## MgO (magnesium oxide), pair made of Sc incorporated on the Mg sublattice and Ga incorporated on the Mg sublattice, charge +1, spin 1/2, about C2v symmetry, nucleus: Mg with 6 O at 2.08 to 2.11 Å, 4.13 Å from the atom with the most spin, mean of 2 alike
r2SCAN on HSE06 geometries results
remark: this charge is never the stable one; the isotropic part lacks core polarization
isotropic HFCC of magnesium-25: -4.57 MHz
anisotropic ²⁵Mg hyperfine coupling constant b (A∥ = a + 2b): -0.26 MHz